We ran diffusion Monte Carlo on cohesion (with LDA's fixed nodes) on Sr2TeCl2 (P-3m1) and found that its cohesive energy E_coh from diffusion quantum Monte Carlo is 4.23 eV per atom.
We ran diffusion Monte Carlo on cohesion (with LDA's fixed nodes, against r2SCAN) on CsCO2F (P21/m) and found that its cohesive energy correction ΔE_coh from diffusion quantum Monte Carlo is -0.05 eV per atom.
When Mg4Mo2O9 (C2/c) is calculated with r2SCAN+U, the compression modulus is 156 GPa.
When Hf3Te2 (I4/mmm) is calculated with r2SCAN+D4, the atomic volume is 25.2 Å³ per atom.